Computed values

We ran transition-state theory on r2SCAN+rVV10 on the ligand transfer F* + AlCl(CH3)2 → CH3* + AlFCl(CH3), which hands CH3 to a top Y atom (originally bonded to 8 F) on YF₃(010) facet (1.66 nm² cell) (remark: this method missed its lab check on barriers; a higher saddle may lie on the way; a lower path may exist; the products lie above the transition state) and found that its log10 of the rate of crossing the barrier in s⁻¹ (from the gas at 1 Torr, per free site, 350 °C) is 0.1, its log10 of the rate constant of crossing the barrier in s⁻¹ (from the adsorbed state, 150 °C) is -4.8, its log10 of the rate constant of crossing the barrier in s⁻¹ (from the adsorbed state, 250 °C) is -1.5 and its log10 of the rate constant of crossing the barrier in s⁻¹ (from the adsorbed state, 350 °C) is 0.7. We ran CCSD(T)//ωB97X-D3(BJ) on the gas-phase dissociative electron attachment e⁻ + SiF3(NEtMe) → SiF3 + NEtMe⁻ (remark: not checked against measurements) and found that its thermochemical threshold energy at 0 K is 3.96 eV. We ran optB86b-vdW on a vdW stack of 4 WSe₂ layers in AbA-BaB-AcA-CaC registry (sites lettered from the bottom, anions in capitals) (remark: not checked against measurements) and found that its spacing between the facing atomic planes of layers 1 and 2 (from the bottom) is 3.189 Å, its spacing between the facing atomic planes of layers 2 and 3 (from the bottom) is 3.200 Å and its spacing between the facing atomic planes of layers 3 and 4 (from the bottom) is 3.189 Å. When a surface Ti atom (bonded to H and 8 Si, and to C and Al of the adsorbate; 0.1 Å above the adsorbate-free surface's top heavy atom) beside intact adsorbed AlEt3 on pristine (001) facet of C54-type TiSi₂ (coverage 0.64 per nm²) is calculated with r2SCAN ΔSCF on r2SCAN+rVV10 geometries (remark: its lab check passed, but had no case like this; the thin slab distorts; the surface is metastable, as it has a lower form; its calibration, in a metal, may not carry over), the core-level Ti 2p3/2 binding energy (from the Fermi level, calibrated to one measured line) is 454.07 eV. We ran ωB97X-D3(BJ) on gaseous InH3(OH2)⁺ (doublet, in loosely held pieces, cation of: aquatrihydridoindium) and found that its zero-point energy is 1.062 eV, its lowest harmonic wavenumber is 121 cm-1 and its highest harmonic wavenumber is 3880 cm-1. We ran optB88-vdW on rev-vdW-DF2 geometries on an ordered monolayer of the carboxylic acid C7H6O2 (R-COOH → RCOO* + ½ H2, R = phenyl) on clean Co(0001) (3.81 molecules per nm², 2 per cell) (remark: not checked against measurements; noisy by about 0.05 eV) and found that its work function of the uncoated surface is 5.23 eV. We ran HSE06 on r2SCAN geometries on an O atom (bonded to 2 In and 1 Zn; 2.78 Å from the defect) at interstitial H (charge -1; as H on metal; nearest metals Zn at 1.8 Å, In at 1.9 Å, Zn at 2.5 Å, In at 2.7 Å and Ga at 3.3 Å) in amorphous phase of In-Ga-Zn-O with 3:1:2 cation stoichiometry (remark: such values missed their lab check; a learned potential made the glass; usually not the lowest form at this charge; includes a lasting rearrangement of the glass) and found that its quadrupole coupling C_Q of ¹⁷O is 4.53 MHz. We ran B3LYP-D4/C-PCM on intermediate IM1 of aqueous-phase Si–N cleavage by H₃PO₄ in the Si3N4 model cluster Si(NHSiH₃)(NH₂)₂-NH₂ (3 further explicit waters, etchant at 1 mol/L, associative path; at this point: adduct) and found that its Si-N distance (bond to the leaving group) is 1.980 Å, its Si-O distance (new bond) is 1.883 Å and its angle between the new bond and the bond to the leaving group is 177 degrees. When an O atom (bonded to 4 Zn at 1.98 to 2.01 Å) in a-InZnO (In:Zn = 1:3) (defect-free, quenched sample 2) is calculated with HSE06 on r2SCAN geometries (remark: such values missed their lab check; a learned potential made the glass), the quadrupole coupling C_Q of ¹⁷O is 1.76 MHz. We ran B3LYP-D4/C-PCM on the intermediate in the aqueous cleavage of the Si-O bond of Si(CH3)(OH)2-OSi(OH)3 (a cluster model of a low-k organosilicate) by H3PO4 (3 further explicit waters, etchant at 1 mol/L, associative path; at this point: adduct) and found that its Si-O distance (bond to the leaving group) is 1.693 Å. When an ordered monolayer of the alcohol C4H10O (R-OH → RO* + H*, R = butyl, H* on a surface anion) on clean α-Al₂O₃(0001) surface (3.41 molecules per nm², 2 per cell) is calculated with rev-vdW-DF2 (remark: not checked against measurements; protons moved, so the layer isn't quite the equation's product; a surface atom has sunk, which raises the work function, and another form may be as low), the reaction energy per molecule (from the uncoated surface and the gas, negative if favourable) is -2.09 eV and the reaction energy per area (from the uncoated surface and the gas, negative if favourable) is -7.1 eV/nm². We ran ωB97M-V//ωB97X-D3(BJ) on gaseous MoCl3(OtBu)⁻ (anion of: (tert-butoxo)trichloromolybdenum) and found that its ground-state spin multiplicity is 4. We ran hybrid DFT (HSE06) on a Pt substitutional on Zn (Pt(Zn)) in zincite (ZnO) (charge +2, spin 1, about C3v symmetry, nucleus: O with 4 Zn at 1.94 to 1.98 Å, 4.97 Å from the atom with the most spin, mean of 6 alike) (remark: the ground state is unsure) and found that its principal ¹⁷O hyperfine value (smallest in size) is -0.63 MHz, its principal ¹⁷O hyperfine value (middle in size) is -0.64 MHz, its principal ¹⁷O hyperfine value (largest in size) is -3.11 MHz and its core-polarization part of the isotropic ¹⁷O hyperfine coupling is 0.62 MHz. When the removal of one surface atom as H2O(g) on a-SiO₂ with free OH groups (restructured, HCl uptake of 0.7 molecules nm⁻²) (1.45 nm² cell) is calculated with r2SCAN+rVV10 (remark: not checked against measurements; a rebuilt layer, which a real surface needn't reach; an upper bound; one patch of a glass that a learned potential made), the removal energy (at the easiest site found, with any ligands taken from the surface) is 4.75 eV. When the gas-phase dissociation dmae⁻ → (CH3)2NCH2CH2⁻ + O (parent molecule: 2-dimethylaminoethoxyl radical) is calculated with ωB97M-V//ωB97X-D3(BJ) (remark: not checked against measurements), the dissociation energy at 0 K is 5.57 eV. We ran HSE06 (relaxed in HSE06) on a-In₂O₃ containing one V_O (180-atom sample no. 1, Fermi level at the conduction band minimum, against ½O2) (remark: a learned potential made the glass; not checked against measurements; corrected for the glass's own relaxation; a lower path may be missing) and found that its lowest formation energy plus long-range migration barrier (charge +2) is 2.02 eV. We ran r2SCAN on r2SCAN+rVV10 geometries on the adsorbed product of the step MoO2Cl* → MoO2* + Cl* (earlier: MoO2Cl2 dissociates at its bond to Cl) on clean Rh(111) (coverage 1.01 per nm²) (remark: the product may have lower forms) and found that its work function with the adsorbate is 5.76 eV. When the reaction BH3(g) → BH2* + H* (dissociative adsorption; BH2 goes to the Ge atom and H to the Si atom) at the two atoms of one dimer (bare Si and bare Ge) on 2×1-reconstructed clean Si(001) (2.36 nm² cell) is calculated with HSE06-D3(BJ)//r2SCAN+rVV10 (remark: not checked against measurements), the adsorption energy before reaction (negative if bound) is -1.80 eV. When the reaction Cu(CO)2* + 2 Cl* → Cu vacancy + CuCl2(CO)2(g) at a top Cu atom (originally bonded to 4 Cl) on CuCl₂(001) facet (1.67 nm² cell) is calculated with rev-vdW-DF2//r2SCAN+rVV10 (remark: not checked against measurements; a lower magnetic state may exist; an electron also moves, which the equation doesn't show; its electronic state is in doubt), the desorption energy of the etch product is 2.05 eV. When the reaction Mo((CH3)3CNH)((CH3)3CN)(NH3)* → Mo((CH3)3CNH2)((CH3)3CN)(NH2)* on Mo/N-terminated β-Mo2N(001) is calculated with RPBE//rev-vdW-DF2 (remark: this method puts whole depositions too far uphill; the program warned about an electronic state), the reaction energy (each species adsorbed separately) is -0.16 eV. We ran B2GP-PLYP-D3(BJ)//ωB97X-D3(BJ) on the gas-phase DEA pathway of RuCl(OH) with RuCl⁻ as the ionic fragment and OH as the neutral fragment (remark: not checked against measurements) and found that its thermochemical threshold energy at 0 K is 2.38 eV. We ran r2SCAN+rVV10 on 180° domain wall on (100) in ferroelectric orthorhombic Pca2_1 ZrO₂ with Gd substituted for Zr at the wall (with the tetragonal pattern reversed and the polar layers in register, charge -1, defect at (0, 0, 0) of the non-polar parent's cell, one defect per 51 Å² of wall) and found that its shortest bond of Gd (at its best place at the wall) is 2.18 Å, its Bader charge of Gd (at its best place at the wall) is 2.20 e, its shortest bond of Gd (in its preferred domain) is 2.18 Å and its Bader charge of Gd (in its preferred domain) is 2.20 e. When the gas-phase ion-pair formation e⁻ + AlMe(acac) → AlMe⁺ + acac⁻ + e⁻ (acac: acetylacetonato) is calculated with r2SCAN-D4//ωB97X-D3(BJ) (remark: not checked against measurements), the thermochemical threshold energy at 0 K is 9.16 eV. When an extra Mo atom in organosilicate glass (SiCOH) with CH2 as a quarter of its bridges (charge +1, mean over cells) is calculated with PBEsol on r2SCAN geometries (remark: not checked against measurements; the glass is a bond-switching model; an electronic state is unsure), the barrier to migrate 10 Å from its lowest site is 1.29 eV. We ran B2GP-PLYP-D3(BJ)//ωB97X-D3(BJ) on the gas-phase dissociative ionization e⁻ + BOCl → BO + Cl⁺ + 2 e⁻ (remark: not checked against measurements) and found that its thermochemical threshold energy at 0 K is 17.99 eV. We ran PBE0-D3(BJ)/SMD//B3LYP-D4 on the aqueous cleavage of the Ga-O bond of Ga(OH)2(H2O)-OZn(OH)(H2O)2 (a cluster model of an oxide of In, Ga, Zn or Sn, such as IGZO or ITO) by H2O2 (keeping its O-O bond) (3 further explicit waters, etchant at 1 mol/L, a path on which the metal first binds the new group) (remark: this method missed its lab check; the metal has fewer neighbors than in many solids, so may react far more easily than its film; the metal may hold too few waters; ωB97M-V's barriers on metals are below measured ones; forms with a further bridge, which can be much lower, were left out) and found that its Gibbs energy barrier at 25 °C (largest rise from the reactants or any minimum reached first) is 55.0 kJ/mol and its log10 of the Eyring rate per bond in s⁻¹ (25 °C, 1 mol/L of etchant) is 3.2. We ran transition-state theory on r2SCAN+rVV10 on the reaction [C4H9O3P]H* + MoCl5 → [C4H9O3P]MoCl4* + HCl at a full inhibitor layer of butylphosphonic acid (bound by BuPO3H2 + OH* → PC4H10O3* + H2O; 1.4 per nm²), less one molecule per cell, on a-WO₃ with 4.1 OH/nm² (W native oxide model) (1.46 nm² cell, gas at 10 Pa) (remark: not checked against measurements; from a constrained structure, not a true saddle; one patch of a glass that a learned potential made; the true top may be higher; with estimated vibrations) and found that its log10 of the net rate per site in s⁻¹, ignoring competing reactions (250 °C) is 3.1, its log10 of the net rate per site in s⁻¹, ignoring competing reactions (400 °C) is 2.2 and its log10 of the net rate per site in s⁻¹, ignoring competing reactions (550 °C) is 1.7. When hcp Tl (r2SCAN structure) is calculated with LAK, the ballistic conductance per area (across the (0001) plane) is 0.785 ×10¹⁵ S/m², the ballistic conductance per area (across the (10-10) plane) is 0.593 ×10¹⁵ S/m², the ballistic conductance per area (across the (11-20) plane) is 0.562 ×10¹⁵ S/m² and the ballistic conductance per area (across the (10-11) plane) is 0.648 ×10¹⁵ S/m². When an O atom (bonded to 3 Al at 1.76 to 1.93 Å; 5.7 Å into the amorphous Al2O3 from the interface) in a stack of Al₂O₃ on InP(001) with In termination is calculated with hybrid DFT (HSE06) (remark: one small model of the interface), the intrinsic-atomic-orbital (IAO) charge of O (ground state) is -0.88 e. We ran a collision-limit estimate on CCSD(T)//PBE0-D3(BJ) on the gas-phase reaction TiCp2Me2 → TiCpMe2 + Cp (remark: not checked against measurements) and found that its log10 of an upper bound on the high-pressure rate constant in s⁻¹ (200 °C) is -15.4, its log10 of an upper bound on the high-pressure rate constant in s⁻¹ (300 °C) is -8.9 and its log10 of an upper bound on the high-pressure rate constant in s⁻¹ (400 °C) is -4.3. We ran harmonic transition-state theory on rev-vdW-DF2 on chlorine transfer from adsorbed SiCl₂I₂ to the Si-terminated (101̄1) surface of hexagonal MoSi₂ to form adsorbed SiClI₂ (remark: this method missed its lab check on barriers; an earlier saddle may be higher) and found that its log10 of the forward rate constant in s⁻¹ (200 °C) is 9.5, its log10 of the forward rate constant in s⁻¹ (300 °C) is 10.2, its log10 of the forward rate constant in s⁻¹ (400 °C) is 10.6 and its log10 of the reaction probability per collision from the gas (300 °C) is -1.9. We ran harmonic transition-state theory on RPBE//rev-vdW-DF2 on CH₃CH* → CH₂CH* + H* on Ir(111) and found that its log10 of the forward rate constant in s⁻¹ (200 °C) is 8.9, its log10 of the forward rate constant in s⁻¹ (300 °C) is 9.6, its log10 of the forward rate constant in s⁻¹ (400 °C) is 10.1 and its log10 of the backward rate constant in s⁻¹ (300 °C, per site at unit coverages) is 7.7.